With r2SCAN meta-GGA, we obtain for Cl substituting for Si at the coincidence interface of C54 TiSi2(001) with Si-terminated 3C-SiC(111) (1 solute per 0.59 nm², 3:7 surface-cell coincidence, twist 10.7°, SiC strain 1.6% and 1%, axes set so that a < b < c) (remark: not checked against measurements; an idealized interface, with no sites tried inside the SiC) a fracture-surface segregation energy of a substitutional solute relative to bulk TiSi₂, solute on the TiSi₂ side (negative if bound) of -3.56 eV. Calculations on B substituting for Si at the coincidence interface of C54 TiSi2(001) with Ta-terminated WC-type TaN(0001) (1 solute per 1.38 nm², 7:19 surface-cell coincidence, twist 4.2°, TaN strain -1.2% and -1.8%, axes set so that a < b < c) with r2SCAN meta-GGA (remark: not checked against measurements; an idealized interface, with no sites tried inside the TaN; the host has moments that may be an artifact; the conductor would break within itself first) yield a fracture-surface segregation energy of a substitutional solute relative to bulk TiSi₂, solute on the TiSi₂ side (negative if bound) of -2.02 eV. Calculations on S substituting for Si at the coincidence interface of C54 TiSi2(001) with Ti-terminated TiN(111) (1 solute per 1.38 nm², 7:19 surface-cell coincidence, twist 4.2°, TiN strain -3.1% and -3.6%, axes set so that a < b < c) with r2SCAN meta-GGA (remark: not checked against measurements; an idealized interface, with no sites tried inside the TiN; may not be fully relaxed; the host has moments that may be an artifact; the interface was relaxed in a higher electronic state; the conductor would break within itself first) yield a fracture-surface segregation energy of a substitutional solute relative to bulk TiSi₂, solute on the TiSi₂ side (negative if bound) of -1.82 eV. With r2SCAN meta-GGA, we obtain for S substituting for Si at the metastable form of the coincidence interface of C54 TiSi2(001) with N-terminated wurtzite AlN(000-1) (1 solute per 0.79 nm², 4:9 surface-cell coincidence, twist 0.1°, AlN strain 2.5% and 1.9%, axes set so that a < b < c) (remark: not checked against measurements; an idealized interface, with no sites tried inside the AlN; the clean interface may be only metastable; the conductor would break within itself first) a fracture-surface segregation energy of a substitutional solute relative to bulk TiSi₂, solute on the TiSi₂ side (negative if bound) of -2.34 eV. Calculations on substitutional S on the Ti site at the coherent C54 TiSi₂(001)/O-terminated α-quartz SiO₂(0001) interface (1 solute per 0.59 nm², 1:1 surface-cell coincidence, twist 0.1°, SiO₂ strain -2.9% and -3.4%, axes set so that a < b < c) with r2SCAN meta-GGA (remark: not checked against measurements; an idealized interface, with no sites tried inside the SiO2; a lower, rearranged form isn't counted; the fracture surfaces are metastable; the host has moments that may be an artifact; the conductor would break within itself first; the bare oxygen-rich face may have a lower form) yield a fracture-surface segregation energy of a substitutional solute relative to bulk TiSi₂, solute on the TiSi₂ side (negative if bound) of -6.36 eV.